Within BEEF-vdW on rescaled rev-vdW-DF2 geometries, interstitial N in the Mo(110) subsurface (the most weakly bound atom of an adsorbed layer of 5.3 N atoms/nm² (3 per cell), with the others left on the surface, most stable site 2.15 to 4.3 Å deep) (remark: the same calculation in rev-vdW-DF2 missed its lab check on pure metals) is found to have an energy relative to N on the surface of 1.74 eV.